First-principles data

Cd4Se3Te (space group R3m), (11-20) surface, 8.7 Å film by HSE06 => calculated direct band gap 2.132 eV
PdY2Ge(0 1 0) surface (space group Amm2, No. 38), film thickness 3.9 Å by WC => calculated direct band gap 0.351 eV
Sr3In2P4 (space group Pnnm), (001) surface, 8.6 Å film by r²SCAN+D4 => calculated direct band gap 1.020 eV
SrCaO2 (space group P4/mmm) by LDA => calculated direct band gap 3.161 eV
SnCs2Cl4Br2(1 0 0) surface (space group I4/mmm, No. 139), film thickness 3.8 Å by HSE06 => calculated direct band gap 3.932 eV
Mg2C3 (space group C2/m), (010) surface, 11.6 Å film by HSE06 => calculated direct band gap 2.602 eV
NaBaHgBi (space group F-43m) by r²SCAN+SOC => calculated direct band gap 0.650 eV
CoAgRb2Cl6(10-10) surface (space group P-3m1, No. 164), film thickness 5.9 Å by N12-SX => calculated direct band gap 2.671 eV